Crystal	Case	Functional	Remark	Result
amorphous Si3N4 with 4.3 NH2 and 4.3 NH per 100 Å² of surface	reaction [C9H21NO3Si]H* + Hf(NMe2)4 → [C9H21NO3Si]Hf(NMe2)3* + HNMe2 (Hf(NMe2)4 = tetrakis(dimethylamido)hafnium) at a full inhibitor layer of (3-aminopropyl)triethoxysilane (bound by APTES → SiC9H22NO3* + H*; 1.7 per nm²), surface cell area 1.16 nm²	r²SCAN+rVV10	an unconfirmed saddle; one patch of a glass that a learned potential made; the reference layer relaxed to a lower form; the slab has a lower form	reacting H-N distance at the transition state (shorter of two) 1.26 Å; reacting H-N distance at the transition state (longer of two) 1.36 Å; reacting Hf-N distance at the transition state (shorter of two) 2.24 Å; reacting Hf-N distance at the transition state (longer of two) 2.44 Å
amorphous SiO2 surface bearing 4.1 OH groups per nm²	reaction O-H* + Ta(NtBu)(NMe2)3 → O-Ta(NtBu)(NMe2)2* + HNMe2 (Ta(NtBu)(NMe2)3 = (tert-butylimido)tris(dimethylamido)tantalum) at a full inhibitor layer of (dimethylamino)trimethylsilane (bound by SiMe3(NMe2) + H* → SiC3H9* + C2H7N; 2.8 per nm²), less one molecule per cell,, surface cell area 1.45 nm²	r²SCAN+rVV10	includes a rearrangement of the surface; one patch of a glass that a learned potential made; the slab has a lower form	reacting H-N distance at the transition state 1.25 Å; reacting Ta-O distance at the transition state 3.82 Å; reacting O-H distance at the transition state 1.25 Å; reacting Ta-N distance at the transition state 2.13 Å
model native oxide of W: a-WO3, 4.1 OH nm⁻²	reaction O-H* + Hf(NMe2)4 → O-Hf(NMe2)3* + HNMe2 (Hf(NMe2)4 = tetrakis(dimethylamido)hafnium) at a full inhibitor layer of butylphosphonic acid (bound by BuPO3H2 + OH* → PC4H10O3* + H2O; 1.4 per nm²), surface cell area 1.46 nm²	r²SCAN+rVV10	an unconfirmed saddle; may be too low, as electrons probably enter the slab's coarsely sampled conduction band; one patch of a glass that a learned potential made	reacting H-N distance at the transition state 1.77 Å; reacting Hf-O distance at the transition state 2.51 Å; reacting O-H distance at the transition state 1.02 Å; reacting Hf-N distance at the transition state 2.13 Å
amorphous Si2N2O slab bearing NH2 (1.7 nm⁻²), OH (3.4 nm⁻²) and NH (3.4 nm⁻²)	reaction O-H* + Hf(NMe2)4 → O-Hf(NMe2)3* + HNMe2 (Hf(NMe2)4 = tetrakis(dimethylamido)hafnium) at a full inhibitor layer of (dimethylamino)trimethylsilane (bound by SiMe3(NMe2) + H* → SiC3H9* + C2H7N; 2.5 per nm²), less one molecule per cell,, surface cell area 1.18 nm²	r²SCAN+rVV10	one patch of a glass that a learned potential made; the slab has a lower form	reacting H-N distance at the transition state 1.41 Å; reacting Hf-O distance at the transition state 2.50 Å; reacting O-H distance at the transition state 1.12 Å; reacting Hf-N distance at the transition state 2.16 Å
amorphous HfO2 surface bearing 6.7 OH groups per nm²	reaction O-H* + Hf(NMe2)4 → O-Hf(NMe2)3* + HNMe2 (Hf(NMe2)4 = tetrakis(dimethylamido)hafnium) at a full inhibitor layer of phenylphosphonic acid (bound by PhPO3H2 + OH* → PC6H5O3* + H* + H2O; 3.3 per nm²), less one molecule per cell,, surface cell area 1.19 nm²	r²SCAN+rVV10	one patch of a glass that a learned potential made	reacting H-N distance at the transition state 1.32 Å; reacting Hf-O distance at the transition state 3.33 Å; reacting O-H distance at the transition state 1.18 Å; reacting Hf-N distance at the transition state 2.12 Å
clean (100)-oriented TiN surface	reaction [C6H5N]H* + Mn(iPr-amd)2 → [C6H5N]Mn(iPr-amd)* + HiPr-amd (Mn(iPr-amd)2 = bis(N,N'-diisopropylacetamidinato)manganese) at a full inhibitor layer of aniline (bound by aniline → C6H6N* + ½ H2; 4.5 per nm²), less one molecule per cell,, surface cell area 1.78 nm²	r²SCAN+rVV10	an unconfirmed saddle	reacting H-N distance at the transition state (shorter of two) 1.30 Å; reacting H-N distance at the transition state (longer of two) 1.31 Å; reacting Mn-N distance at the transition state (shortest of 3) 2.10 Å; reacting Mn-N distance at the transition state (longest of 3) 2.29 Å
bare W(110) slab	reaction [C6H5N]H* + HfCp(NMe2)3 → [C6H5N]Hf(C5H5)(NMe2)2* + HNMe2 (HfCp(NMe2)3 = (cyclopentadienyl)tris(dimethylamido)hafnium) at a full inhibitor layer of aniline (bound by aniline → C6H6N* + ½ H2; 2.7 per nm²), surface cell area 1.48 nm²	r²SCAN+rVV10	-	reacting H-N distance at the transition state (shorter of two) 1.28 Å; reacting H-N distance at the transition state (longer of two) 1.30 Å; reacting Hf-N distance at the transition state (shorter of two) 2.24 Å; reacting Hf-N distance at the transition state (longer of two) 2.40 Å
hydroxylated monoclinic ZrO2(-111) with 4.5 bridging OH nm⁻²	reaction O-H* + Zr(NMe2)4 → O-Zr(NMe2)3* + HNMe2 (Zr(NMe2)4 = tetrakis(dimethylamido)zirconium) at a full inhibitor layer of butanethiol (bound by BuSH + OH* → C4H9S* + H2O; 3.0 per nm²), less one molecule per cell,, surface cell area 1.33 nm²	r²SCAN+rVV10	an unconfirmed saddle; other bonds change too	reacting H-N distance at the transition state 1.41 Å; reacting Zr-O distance at the transition state 2.27 Å; reacting O-H distance at the transition state 1.15 Å; reacting Zr-N distance at the transition state 2.24 Å